Computed values

Compound & Space group & System & Method & Remark & Result \\
\hline
monoclinic Zn$_3$HgSnS$_3$Te$_2$ & Cm & - & optPBE-vdW & - & average volume per atom 27.2 Å³ per atom \\
cubic ordered Ge$_{0.5}$Si$_{2.5}$N$_4$ & F-43m & at p = 4 GPa & DD-r²SCANH & - & calculated VBM–CBM gap 5.55 eV \\
delafossite silver aluminate & R-3m & [0001]–[11-20] shear strain: +3% & SG4 & - & wavenumber of the lowest-lying optical phonon at the Brillouin zone centre (negative if imaginary) 95.47 1/cm; average ε$_∞$ 5.986; n$_{avg}$ (long-wavelength limit, mean over directions) 2.446 \\
rhombohedral sodium strontium tin bromide (Na$_2$SrSnBr$_6$) & R3 & - & MACE-MPA-0 (machine-learned potential) & - & wavenumber of the lowest-lying optical phonon at the Brillouin zone centre (negative if imaginary) 44.99 1/cm \\
tetragonal titanium vanadium carbide (Ti$_4$VC$_4$) & I4/m & - & PET-OMat-S (machine-learned potential) & - & compression modulus 201 GPa \\
cubic K$_2$SiCl$_6$ & Fm-3m & - & N12 & doubtful & orientationally averaged effective hole mass (harmonic average) 1.698 m0 \\
YPSe4 & P-1 & - & TASK & doubtful & orientationally averaged effective hole mass (harmonic average) 1.262 m0 \\
cubic intermetallic ScPdPtZn & F-43m & - & DFT-HSE06 & - & enthalpy of formation -1.04 eV/atom \\